Computed values

Task: estimate the Boltzmann equation in PET-MAD, on a structure that the potential relaxed and DFT didn't result for TiGe7O16 (space group Fmmm) (temperature: 300).
Answer: mean LTC at 300 K (phonon Boltzmann equation, machine-learned force field) 28.56 W/(m K), lattice thermal conductivity along the most conductive direction at 300 K from the Boltzmann transport equation with a machine-learned potential 36.76 W/(m K), LTC in the most thermally resistive direction at 300 K from the phonon Boltzmann equation with MLIP force constants 24.06 W/(m K), max-to-min anisotropy ratio of the phonon thermal conductivity at 300 K from BTE calculations with a machine-learned force field 1.53, direction-averaged LTC in the isotopically pure limit at 300 K (MLP-based phonon BTE) 29.62 W/(m K) and mean relative phonon linewidth at 300 K (BTE, machine-learning potential) 1.10 %

Q: What does Boltzmann equation in PET-MAD, on a structure that the potential relaxed and DFT didn't give for Li2PtO3 (space group C2/m) (temperature: 300)?
A: The mean LTC at 300 K (phonon Boltzmann equation, machine-learned force field) is 3.56 W/(m K), the lattice thermal conductivity along the most conductive direction at 300 K from the Boltzmann transport equation with a machine-learned potential is 4.41 W/(m K), the LTC in the most thermally resistive direction at 300 K from the phonon Boltzmann equation with MLIP force constants is 2.33 W/(m K), the max-to-min anisotropy ratio of the phonon thermal conductivity at 300 K from BTE calculations with a machine-learned force field is 1.89, the direction-averaged LTC in the isotopically pure limit at 300 K (MLP-based phonon BTE) is 3.57 W/(m K) and the mean relative phonon linewidth at 300 K (BTE, machine-learning potential) is 6.69 %.

Task: estimate the Boltzmann equation in PET-MAD, on a structure that the potential relaxed and DFT didn't result for TiGe2O6 (space group P42/mnm) (temperature: 300).
Answer: mean LTC at 300 K (phonon Boltzmann equation, machine-learned force field) 19.67 W/(m K), lattice thermal conductivity along the most conductive direction at 300 K from the Boltzmann transport equation with a machine-learned potential 23.63 W/(m K), LTC in the most thermally resistive direction at 300 K from the phonon Boltzmann equation with MLIP force constants 17.70 W/(m K), max-to-min anisotropy ratio of the phonon thermal conductivity at 300 K from BTE calculations with a machine-learned force field 1.34, direction-averaged LTC in the isotopically pure limit at 300 K (MLP-based phonon BTE) 20.10 W/(m K) and mean relative phonon linewidth at 300 K (BTE, machine-learning potential) 1.53 %

Task: estimate the Boltzmann equation in PET-MAD, on a structure that the potential relaxed and DFT didn't result for Ga3Al9O17 (space group Cm) (temperature: 300).
Answer: mean LTC at 300 K (phonon Boltzmann equation, machine-learned force field) 3.58 W/(m K), lattice thermal conductivity along the most conductive direction at 300 K from the Boltzmann transport equation with a machine-learned potential 4.85 W/(m K), LTC in the most thermally resistive direction at 300 K from the phonon Boltzmann equation with MLIP force constants 1.51 W/(m K), max-to-min anisotropy ratio of the phonon thermal conductivity at 300 K from BTE calculations with a machine-learned force field 3.22, direction-averaged LTC in the isotopically pure limit at 300 K (MLP-based phonon BTE) 3.59 W/(m K) and mean relative phonon linewidth at 300 K (BTE, machine-learning potential) 2.32 %

Task: estimate the Boltzmann equation in PET-MAD, on a structure that the potential relaxed and DFT didn't result for CaGa2O4 (space group P4122) (temperature: 300).
Answer: mean LTC at 300 K (phonon Boltzmann equation, machine-learned force field) 9.61 W/(m K), lattice thermal conductivity along the most conductive direction at 300 K from the Boltzmann transport equation with a machine-learned potential 11.19 W/(m K), LTC in the most thermally resistive direction at 300 K from the phonon Boltzmann equation with MLIP force constants 8.82 W/(m K), max-to-min anisotropy ratio of the phonon thermal conductivity at 300 K from BTE calculations with a machine-learned force field 1.27, direction-averaged LTC in the isotopically pure limit at 300 K (MLP-based phonon BTE) 9.66 W/(m K) and mean relative phonon linewidth at 300 K (BTE, machine-learning potential) 1.90 %

Task: estimate the Boltzmann equation in PET-MAD, on a structure that the potential relaxed and DFT didn't result for Tl2AgAl3Si3O12 (space group Cc) (temperature: 300).
Answer: mean LTC at 300 K (phonon Boltzmann equation, machine-learned force field) 1.04 W/(m K), lattice thermal conductivity along the most conductive direction at 300 K from the Boltzmann transport equation with a machine-learned potential 1.16 W/(m K), LTC in the most thermally resistive direction at 300 K from the phonon Boltzmann equation with MLIP force constants 0.98 W/(m K), max-to-min anisotropy ratio of the phonon thermal conductivity at 300 K from BTE calculations with a machine-learned force field 1.19, direction-averaged LTC in the isotopically pure limit at 300 K (MLP-based phonon BTE) 1.05 W/(m K) and mean relative phonon linewidth at 300 K (BTE, machine-learning potential) 4.36 %

Q: What does Boltzmann equation in PET-MAD, on a structure that the potential relaxed and DFT didn't give for Cu3Hg2Ga3Sn4Te16 (space group P-4) (temperature: 300)?
A: The mean LTC at 300 K (phonon Boltzmann equation, machine-learned force field) is 1.46 W/(m K), the lattice thermal conductivity along the most conductive direction at 300 K from the Boltzmann transport equation with a machine-learned potential is 1.69 W/(m K), the LTC in the most thermally resistive direction at 300 K from the phonon Boltzmann equation with MLIP force constants is 1.34 W/(m K), the max-to-min anisotropy ratio of the phonon thermal conductivity at 300 K from BTE calculations with a machine-learned force field is 1.26, the direction-averaged LTC in the isotopically pure limit at 300 K (MLP-based phonon BTE) is 1.47 W/(m K) and the mean relative phonon linewidth at 300 K (BTE, machine-learning potential) is 1.53 %.

Q: What does Boltzmann equation in PET-OMat, on a structure that the potential relaxed and DFT didn't give for Cs2Ni2W3O12 (space group P213) (temperature: 300) (remark: without scattering by spins)?
A: The mean LTC at 300 K (phonon Boltzmann equation, machine-learned force field) is 0.70 W/(m K), the lattice thermal conductivity along the most conductive direction at 300 K from the Boltzmann transport equation with a machine-learned potential is 0.70 W/(m K), the LTC in the most thermally resistive direction at 300 K from the phonon Boltzmann equation with MLIP force constants is 0.70 W/(m K), the max-to-min anisotropy ratio of the phonon thermal conductivity at 300 K from BTE calculations with a machine-learned force field is 1.00, the direction-averaged LTC in the isotopically pure limit at 300 K (MLP-based phonon BTE) is 0.70 W/(m K) and the MLIP lattice thermal conductivity in the a direction at 300 K from the phonon BTE is 0.70 W/(m K).